Calculated properties

| Crystal | Symmetry | Method | V/N [Å³/atom] |
|---|---|---|---|
| orthorhombic intermetallic HoInSn | Cmcm, orthorhombic | r²SCAN+rVV10 | 25.1 |